Calculated properties

Q: What does r2SCAN give for RbPdRhF6 [Imma]?
A: The hole effective mass along the a axis is 3.4 m_0, the c-axis hole effective mass is 14 m_0 and the m_h* along b is 28 m_0.

Q: What does r2SCAN+rVV10 give for C7H4S3 [C2/c]?
A: The hole effective mass along the a axis is 2.5 m_0 and the m_h* along b is 3.7 m_0.

Task: estimate the r2SCAN result for O₅OsSr₂ [Pnma, No. 62].
Answer: hole effective mass along the a axis 3.4 m_0, m_h* along b 5.0 m_0 and c-axis hole effective mass 19 m_0

Task: estimate the r2SCAN+rVV10 result for KHgI [P4/nmm].
Answer: m_h (∥ ab) 0.25 m_0

Task: estimate the r2SCAN+rVV10 result for ZnInAlTe2Se2 [P1].
Answer: effective hole mass 14° away from the [1−11] direction 0.18 m_0, hole mass 9° off the a-axis 0.89 m_0 and m_h* (18° from b*) 3.9 m_0

Task: estimate the r2SCAN result for niobium(V) oxide [P1, No. 1].
Answer: hole effective mass along the a axis 3.4 m_0

Q: What does r2SCAN+U+rVV10 give for Al₂Br₈V [C2/c, No. 15]?
A: The m_h* along b is 16 m_0.

Q: What does r2SCAN+U+rVV10 give for VO(SO₄)·6H₂O [P-1, No. 2]?
A: The hole mass 2° off the a-axis is 7.1 m_0.

Q: What does r2SCAN give for Ag₂CdS₄Si [I-42m, No. 121]?
A: The m_h (∥ ab) is 0.78 m_0.

Task: estimate the r2SCAN+rVV10 result for Cs₂HgSe₄Zn₂ [C2/m, No. 12].
Answer: m_h* along b 0.30 m_0, hole eff. mass (21° from ab-plane normal) 14 m_0 and m_h* along [10−1] 47 m_0

Q: What does r2SCAN+U+rVV10 give for Br₃FrNi [P6₃/mmc, No. 194]?
A: The m_h (∥ ab) is 2.5 m_0 and the c-axis hole effective mass is 3.8 m_0.

Task: estimate the r2SCAN+rVV10 result for Br₆CdCs₂Cu [I4/mmm, No. 139].
Answer: m_h (∥ ab) 0.96 m_0 and c-axis hole effective mass 1.1 m_0

Q: What does r2SCAN+U give for Ba3SrMo2O9 [P-3m1]?
A: The m_h (∥ ab) is 4.0 m_0.

Task: estimate the r2SCAN result for Cl₆Li₄Zn [Cc, No. 9].
Answer: m_h* along b 3.3 m_0, effective hole mass 6° away from the [10−1] direction 3.6 m_0 and effective hole mass 9° away from the [101] direction 5.6 m_0

Task: estimate the r2SCAN result for AcCFN₂ [Cmcm, No. 63].
Answer: m_h* along b 0.61 m_0, c-axis hole effective mass 0.79 m_0 and hole effective mass along the a axis 2.6 m_0

Task: estimate the r2SCAN+rVV10 result for C₁₈H₃₀N₄S₂ [P-1, No. 2].
Answer: effective hole mass 6° away from the [1−10] direction 1.7 m_0 and effective hole mass 17° away from the [110] direction 17 m_0

Q: What does r2SCAN+rVV10 give for Cs₅O₄Pm [Pmmn, No. 59]?
A: The hole effective mass along the a axis is 1.8 m_0, the c-axis hole effective mass is 3.3 m_0 and the m_h* along b is 3.5 m_0.

Task: estimate the r2SCAN result for AsBeK [P-6m2, No. 187].
Answer: m_h (∥ ab) 0.36 m_0 and c-axis hole effective mass 14 m_0

Q: What does r2SCAN+U give for Cr4O(PO4)2 [P21/c]?
A: The effective hole mass 13° away from the [10−1] direction is 22 m_0 and the effective hole mass 10° away from the [101] direction is 47 m_0.

Q: What does r2SCAN give for CeLiOP [P4/nmm, No. 129]?
A: The m_h (∥ ab) is 0.42 m_0 and the c-axis hole effective mass is 0.96 m_0.

Q: What does r2SCAN+rVV10 give for titanium tetrafluoride [P2₁/c, No. 14]?
A: The m_h* along b is 8.4 m_0, the effective hole mass 9° away from the [10−1] direction is 12 m_0 and the effective hole mass 24° away from the [101] direction is 22 m_0.

Q: What does r2SCAN+rVV10 give for Rb2SrPaS4 [P2/m]?
A: The m_h* along b is 8.1 m_0.

Q: What does r2SCAN give for RbKCdPb [Ama2]?
A: The c-axis hole effective mass is 0.47 m_0, the hole effective mass along the a axis is 1.1 m_0 and the m_h* along b is 2.8 m_0.

Task: estimate the r2SCAN result for monoclinic silver dimolybdate.
Answer: hole mass 9° off the a-axis 1.4 m_0, hole eff. mass (9° from ab-plane normal) 5.9 m_0 and m_h* along b 6.3 m_0